Calculations on CrLa₂O₆ (C2/c) with HSE06, of the electrons alone, at long wavelengths yield a birefringence of 0.045 and a refractive index of 2.028.
Calculations on ordered MgGeAs₁.₅P₀.₅ (C2) with HSE06 with spin-orbit coupling yield a theoretical band gap of 1.73 eV.
With r2SCAN+rVV10, we obtain for PtC₄O₂N₂H₁₀Cl₂ (P1̄) an energy of formation of -0.30 eV per atom.
With a search for surface states (r2SCAN), we obtain for Ba2Sc2O5 (Ima2) (face: (0 1 0)) a theoretical part of the gap that surface states fill of 0.32 eV, a theoretical reach of filled surface states into the gap of 0.20 eV and a theoretical reach of empty surface states into the gap of 0.12 eV.
Calculations on the (11-1) surface of PbMg8Hg3S12 (P1) with r2SCAN meta-GGA yield a surface energy of 0.48 J/m².
Calculations on the (001) HfMoNi₆ surface (Pmm2) (spin polarisation off) with r2SCAN meta-GGA yield a surface energy of 2.35 J/m².
Calculations on F₂₄Ti₇V (P1̄) with r2SCAN+U yield a largest atomic moment of 1.61 μB, a magnetisation of 0.24 T and a lead of parallel spins over the best other order of 3 meV per magnetic atom.
Calculations on SrGaTaO5 (C2/c) with HSE06 hybrid DFT yield a volume of 13.7 Å³ per atom.
Calculations on the (001) surface of Ti3WC4 (I4/mmm) with the study of adsorption in BEEF-vdW (on RPBE's structures) yield a spread of the adsorption energy of H over BEEF-vdW's ensemble of 0.11 eV, a spread of the adsorption energy of OH over BEEF-vdW's ensemble of 0.24 eV and a spread of the adsorption energy of H less that of OH over BEEF-vdW's ensemble of 0.30 eV.
With r2SCAN meta-GGA, we obtain for AgBiS (Pnma) a density of 6.79 g/cm³, an energy above competing phases of 132 meV/atom and a cohesive energy of 2.81 eV/atom.
Calculations on PbS₂Sn (Pmc2₁) with the study of doping limits (r2SCAN+rVV10, against HSE06's band edges) yield a n-type doping limit below the conduction-band bottom of 0.02 eV and a p-type doping limit above the valence-band top of -0.25 eV.
With r2SCAN meta-GGA, we obtain for CNi₄₀Si₁₆ (C2/m) (spin polarisation off) a volume of 10.8 Å³ per atom.
With the study of doping limits (r2SCAN+rVV10, against HSE06's band edges), we obtain for HgGa4Sb4Te (R3m) a n-type doping limit below the conduction-band bottom of -0.01 eV and a p-type doping limit above the valence-band top of 0.22 eV.
With r2SCAN+rVV10, we obtain for the (0001) AsCs₂Li₂ surface (R3̄m) a surface energy of 0.19 J/m².
With r2SCAN meta-GGA, we obtain for the (001) surface of Ta8B11 (Imm2) a surface energy of 3.94 J/m².
Calculations on BiMgO₃ (R3) with r2SCAN meta-GGA yield an electronic permittivity by r2SCAN of 5.11.
Calculations on InAl31Ge16S16 (P2) with r2SCANh yield a theoretical band gap of 1.92 eV.
Calculations on ordered Hf₀.₇₅Zr₀.₂₅N (Pm3̄m) with r2SCAN meta-GGA yield a volume of 11.7 Å³ per atom.
Calculations on Al₄NiZn (I4/mcm) with r2SCAN meta-GGA yield a density of 4.28 g/cm³, an energy above competing phases of 29 meV/atom, a cohesive energy of 3.66 eV/atom and a states at Fermi level of 0.30 per eV per atom.
With r2SCAN+rVV10, we obtain for the (100) Cd₂S₃Zn surface (Imm2) an ionization potential of 6.26 eV.
With r2SCAN+rVV10, we obtain for BaHgPb (C2/m) an energy of formation of -0.65 eV per atom.
With r2SCAN+rVV10, we obtain for the (010) S₃SiTl₂ surface (P1̄) an ionization potential of 5.20 eV.
With r2SCAN meta-GGA, we obtain for the (001) Fe₅Ni₃ surface (P4/mmm) a surface energy of 2.46 J/m².
Calculations on Ba2PbOsO6 (C2/m) with r2SCAN meta-GGA yield a net moment of 0.20 μB per atom.